Calculated properties

PBEsol predicts that GeSi2Sb4 in P21/m has a V/N of 31.4 Å³ per atom. PBE gives silica in P6₂22 (-1.5% biaxial strain in the (11-20) plane) a length of lattice vector a of 5.094 angstrom, a lattice parameter c of 5.529 angstrom, a density ρ of 2.374 g/cm^3, an average nearest-neighbor distance of 1.626 angstrom, a minimum first-shell coordination distance d_min of O of 1.625 angstrom and a longest O–neighbour distance in the first coordination sphere of 1.630 angstrom. Experiment gives unstrained SiO2 (β-quartz, P6222) a = 5.01, c = 5.446 Å and a density of 2.53 g/cm³ (high-temperature phase). PBEsol gives LiIrAu in Imma (-3.6% uniaxial strain along [100], other dimensions held) a mean density of states in a window of roughly ±0.2 eV centred on E_F of 0.359 states/eV per atom and a uniaxial stress (tension positive) of -13.32 GPa. SevenNet-0 (machine-learned potential) gives InGaAl2O6 in R32 (R32 order with 100% unlike pairs) a ΔE_f of -2.30 eV per atom.